- hydroxylated β-Ga2O3(010) with 5.8 terminal and 5.8 bridging OH/nm², reaction (O)2GaMe* + H2O → (O)2Ga(OH)* + CH4 (co-reactant's ligand exchange; following O-H* + GaMe3 → O-GaMe2* + CH4 and then O-H* + O-GaMe2* → (O)2GaMe* + CH4; the grafted Ga is bonded to two O and two OH of the surface), periodic surface cell, 1.37 nm²: r2SCAN+rVV10 (remark: this method missed its lab check on barriers; a higher saddle may lie on the way; a lower path may exist; the barrier may be largely the molecule's release from another site) activation barrier (from the adsorbed state) 1.48 eV, transition-state energy (relative to the separated reactants) 0.26 eV, reverse barrier (from the adsorbed products) 1.04 eV
- otherwise H-terminated Si(001)-(2×1), reaction SiH3* + H* → SiH2* + H2(g) (elimination from an adsorbed fragment; the group's H leaves with the other site's H) at the two atoms of one dimer (Si-SiH3 and Si-H), periodic surface cell, 2.36 nm²: RPBE//r2SCAN+rVV10 (remark: not checked against measurements) activation barrier 2.62 eV, overall barrier (largest rise from any state to a later one, desorption included) 2.62 eV
- bare Mo(110), reaction NH2* → NH* + H* (ligand's decomposition on a metal; following NH3 → NH2* + H), 1.12 nm² cell: rev-vdW-DF2//r2SCAN+rVV10 activation barrier 0.52 eV, reverse barrier 1.39 eV
- Si(111) surface with H termination, reaction H* + H* → H2(g) (recombinative desorption) at two neighbouring top atoms (Ge-H and Ge-H), periodic surface cell, 1.15 nm²: r2SCAN+rVV10 (remark: this method missed its lab check on barriers) activation barrier 1.86 eV, reverse barrier (from the adsorbed products) 0.12 eV, overall barrier (largest rise from any state to a later one, desorption included) 1.86 eV
- β-Si3N4(0001), surface coverage 6.0 NH2 nm⁻² and 6.0 NH nm⁻², reaction N-H* + Ti(NMe2)4 → N-Ti(NMe2)3* + HNMe2 (first ligand exchange), periodic surface cell, 1.50 nm²: HSE06-D3(BJ)//r2SCAN+rVV10 (remark: r2SCAN+rVV10 missed its lab check on barriers) activation barrier (from the adsorbed state) 1.24 eV, transition-state energy (relative to the separated reactants) 0.36 eV, reverse barrier (from the adsorbed products) 0.46 eV
- Cu2O(100) slab with 5.6 bridge-bonded OH per nm² (native Cu oxide model), reaction O-H* + Ru(EtCp)(dmpd) → O-Ru(dmpd)* + EtCpH (Ru(EtCp)(dmpd) = (2,4-dimethylpentadienyl)(ethylcyclopentadienyl)ruthenium), simulation cell cross-section 1.43 nm²: optB88-vdW//r2SCAN+rVV10 (remark: r2SCAN+rVV10 missed its lab check on barriers; a higher saddle may lie on the way; crowded by its periodic images) activation barrier (from the adsorbed state) 1.85 eV
- a-SiO2 (4.1 OH/nm²), reaction Ru(cymene)(chd) → Ru(cymene)* + chd (with further changes of bonds; Ru(cymene)(chd) = (1,3-cyclohexadiene)(p-cymene)ruthenium), simulation cell cross-section 1.45 nm²: rev-vdW-DF2//r2SCAN+rVV10 (remark: r2SCAN+rVV10 missed its lab check on barriers; a lower path may exist; one patch of a glass that a learned potential made; other bonds change too; the products lie above the transition state; the saddle may be that of another motion; the slab has a lower form) activation barrier (from the adsorbed state) 1.67 eV, transition-state energy (relative to the separated reactants) 0.55 eV
- InN(0001) with H background coverage around the reaction site, reaction NH3(g) + CH3* → NH2* + CH4(g) (exchange with a surface group; the molecule's H atom bonds to the surface group's C atom, and the rest of the molecule stays on the surface) at a surface In atom, 0.75 ML H coverage, H on an adjacent In, 1.30 nm² surface cell: r2SCAN+rVV10 (remark: not checked against measurements) activation barrier (from the adsorbed state) 1.38 eV, transition-state energy (relative to the separated reactants) -0.23 eV, reverse barrier (from the adsorbed products) 1.00 eV
- otherwise clean (2×4)-reconstructed (001) surface of InP with mixed dimers, reaction Cl* + H* → HCl(g) (recombinative desorption) at the two atoms of one dimer (In-Cl and P-H), periodic surface cell, 2.77 nm²: HSE06-D3(BJ)//r2SCAN+rVV10 (remark: r2SCAN+rVV10 missed its lab check on barriers; no saddle was found) activation barrier 1.60 eV
- hydroxylated (-111) surface of monoclinic HfO2, bearing 2.3 terminal and 2.3 bridging OH groups per square nanometre, reaction O-Hf(NMe2)3* + H2O → O-Hf(NMe2)2(OH)* + HNMe2 (co-reactant's ligand exchange; following O-H* + Hf(NMe2)4 → O-Hf(NMe2)3* + HNMe2; the grafted Hf is bonded to two O of the surface), periodic surface cell, 1.31 nm²: rev-vdW-DF2//r2SCAN+rVV10 (remark: r2SCAN+rVV10 missed its lab check on barriers; the barrier may be largely the molecule's release from another site) activation barrier (from the adsorbed state) 1.36 eV, transition-state energy (relative to the separated reactants) 0.18 eV, reverse barrier (from the adsorbed products) 1.04 eV
- H-covered AlN(0001)-2×2 with N adatoms, reaction In(CH3)3(g) + H* → In(CH3)2* + CH4(g) (exchange with a surface group; the molecule's C atom bonds to the surface group's H atom, and the rest of the molecule stays on the surface) at a surface N adatom, 1.00 nm² cell: ωB97M-V//r2SCAN+rVV10 (remark: not checked against measurements; a higher saddle may lie on the way) activation barrier (from the adsorbed state) 1.62 eV, transition-state energy (relative to the separated reactants) 0.54 eV, reverse barrier (from the adsorbed products) 1.62 eV
- uncovered (110) surface of SnO2 in the rutile structure, ligand transfer O* + Hhfac → O-H* + hfac*, which hands hfac to a top Sn atom (originally bonded to 5 O), 1.29 nm^2 surface supercell: RPBE//r2SCAN+rVV10 (remark: not checked against measurements; a lower path may exist; sensitive to the slab's thickness) activation barrier (from the adsorbed state) 0.15 eV, transition-state energy (relative to the separated reactants) 0.55 eV, reverse barrier 1.47 eV, overall barrier (largest rise from any state to a later one) 0.55 eV
- clean Ru(0001) surface, reaction Ru(tmm)(CO)3 → C7H5O3Ru* + H* (by C-H scission; Ru(tmm)(CO)3 = tricarbonyl(trimethylenemethane)ruthenium), simulation cell cross-section 1.01 nm²: rev-vdW-DF2//r2SCAN+rVV10 (remark: r2SCAN+rVV10 missed its lab check on barriers; the adsorbed molecule has a nearly broken bond) activation barrier (from the adsorbed state) 0.50 eV
- hydroxyl-terminated α-Al2O3(0001), 15.3 bridging OH per nm², reaction O-H* + WF6 → O-WF5* + HF (first ligand exchange), periodic surface cell, 1.37 nm²: HSE06-D3(BJ)//r2SCAN+rVV10 (remark: r2SCAN+rVV10 missed its lab check on barriers) activation barrier (from an intermediate) 0.35 eV, transition-state energy (relative to the separated reactants) -0.62 eV, reverse barrier (from an intermediate) 0.78 eV, overall barrier (largest rise from any state to a later one, desorption included) 0.68 eV
- clean Si(001)-2×1, strained by +1.5% in its plane, reaction C (adatom) + Si (top layer) → C (top layer) + Si (adatom) (an adatom's exchange into the top layer), 2.44 nm² cell: rev-vdW-DF2//r2SCAN+rVV10 (remark: not checked against measurements; a bare dimer is flat rather than buckled in some state; on this stretched face a flat dimer may be lower) activation barrier (from the start of the path) 0.82 eV, reverse barrier 1.31 eV, overall barrier (largest rise from any state to a later one) 0.83 eV
- bare Ge(100) with asymmetric dimers in a p(2×2) arrangement, reaction SiMe3(NMe2) → SiMe3* + NMe2* (dissociative adsorption), periodic surface cell, 1.28 nm²: RPBE//r2SCAN+rVV10 (remark: r2SCAN+rVV10 missed its lab check on barriers) activation barrier (from the adsorbed state) 1.12 eV, transition-state energy (relative to the separated reactants) 1.26 eV, reverse barrier 1.28 eV, overall barrier (largest rise from any state to a later one) 1.26 eV